Simulation summary

With r²SCAN molecular dynamics, we obtain for the recoil ejection of Mo from the surface of initially clean Mo(100) with 2.5 S atoms added per nm² (Mo launched straight out along the surface normal, E$_{recoil}$ = 7.046 eV, 9×Mo-Mo + 1×Mo-S bonds, 0.98 Å under the highest atom, A = 0.79 nm², T = 0 K, one run) a force pulling the Mo back (at 162.98 fs) of 0.47 eV/Å, a force pulling the Mo back (at 209.69 fs) of 0.26 eV/Å and a force pulling the Mo back (at 260.65 fs) of 0.21 eV/Å.